Computed values

[PBEsol] Ta (Im-3m), strained along the (110) plane normal, no lateral cell relaxation (remark: not checked against measurements; in r2SCAN an instability sets in before the peak): ideal strength under uniaxial strain (first maximum of the true stress) = 36.7 GPa, engineering strain corresponding to the ideal tensile strength = 33 %
[HSE06] self-trapped holes (a peroxide at charge +2) in amorphous In-Ga-Zn oxide (In:Ga:Zn = 10:1:1) (remark: a learned potential made the glass; not checked against measurements, and a related check on crystals missed): standard deviation among valence-band-edge sites of the +2/0 charge-state transition level = 0.13 eV, SD of ε(+2/0) − E_VBM over sites at the valence band top = 0.09 eV
[r²SCAN+rVV10] layered Ruddlesden-Popper perovskite Ba3Sn2O7, I4/mmm symmetry, relaxed to zero stress, a ≤ b along the ideal RP parent axes (remark: this method missed its lab check): frequency of the soft mode polarized along a = 131 1/cm, wavenumber of the soft transverse optical phonon polarised along b = 131 1/cm, soft-mode frequency (E ∥ c) = 150 1/cm, soft-mode fraction of the ionic dielectric constant along a = 0.20, soft-mode dielectric strength normalised to the sum over all polar phonons (E ∥ b) = 0.20, fraction of the c-axis ionic permittivity due to the soft mode = 0.43
[transition-state theory on r²SCAN+rVV10] AlN(0001) fully covered by NH2 and NH3 in a 3:1 ratio, one per top Al site, reaction N-H* + RuCp2 → N-Ru(C5H5)* + CpH (RuCp2 = bis(cyclopentadienyl)ruthenium), lateral cell area 1.00 nm², under 10 Pa of gas (remark: this method missed its lab check on sticking probabilities; the polar slab has an unscreened field): base-10 logarithm of the per-site net rate in s⁻¹ at 150 °C, assuming no competing reactions = -35.0, base-10 logarithm of the per-site net rate in s⁻¹ at 250 °C, assuming no competing reactions = -28.2, base-10 logarithm of the per-site net rate in s⁻¹ at 350 °C, assuming no competing reactions = -23.6, base-10 logarithm of the per-site net rate in s⁻¹ at 450 °C, assuming no competing reactions = -20.2
[transition-state theory on rev-vdW-DF2//r²SCAN+rVV10] wurtzite CoO(0001) with 5.7 bridging OH per nm² (a model of cobalt's native oxide), reaction [C4H9S]* + Hf(NMe2)4 → NMe2* + [C4H9S]Hf(NMe2)3 (Hf(NMe2)4 = tetrakis(dimethylamido)hafnium) at a full inhibitor layer of butanethiol (bound by BuSH + OH* → C4H9S* + H2O; 5.7 per nm²), less one molecule per cell,, 1.40 nm² cell, gas at 10 Pa (remark: not checked against measurements; from a constrained structure, not a true saddle; the final products' energy is unknown; this method nearly closes the oxide's gap; with estimated vibrations): base-10 logarithm of the per-site net rate in s⁻¹ at 150 °C, assuming no competing reactions = -60.1, base-10 logarithm of the per-site net rate in s⁻¹ at 250 °C, assuming no competing reactions = -49.7, base-10 logarithm of the per-site net rate in s⁻¹ at 350 °C, assuming no competing reactions = -42.5
[BEEF-vdW on rev-vdW-DF2 geometries] bare (111)-oriented gold surface, ordered monolayer of the alkyne C10H18 (R-C≡CH → RCC* + ½ H2, R = octyl), 5.49 × 10¹⁴ molecules/cm², 2 per cell (remark: this kind of calculation missed its lab check; such changes were mostly too negative; without the herringbone reconstruction): coating-induced work function change = -2.06 eV
[RPA@PBEsol//r²SCAN+rVV10] enol form of acetylacetone adsorbed on the clean TiN(100) surface, not dissociated, surface concentration 0.86E14 cm-2 (remark: not checked against measurements): adsorbate binding energy E_b (more negative = stronger binding) = -1.72 eV
[PBEsol on r²SCAN+rVV10 geometries] perovskite modification of CaZrO3, (001) layer biaxially strained by +2%, P21/m space group, pseudocubic a axis no longer than b (remark: not checked against measurements): average Born effective charge of O along the a axis = -2.75 e, bb component of the Born effective charge tensor averaged over O sites = -2.69 e, mean Born effective charge Z*_cc of O = -2.79 e